Simulation summary

Cs2ScGaCl6 in Fm-3m was studied in r2SCAN+rVV10, where its V/N equals 30 Å^3/atom.
Ba2GaSi3 in P3m1 was studied in r²SCAN, where its V/N equals 26 Å^3/atom.
Lu6YOs3 in P4/mmm was studied in r²SCAN, where its V/N equals 24 Å^3/atom.
CuIn3Ir2S8 in Imm2 was studied in r²SCAN, where its V/N equals 20 Å^3/atom.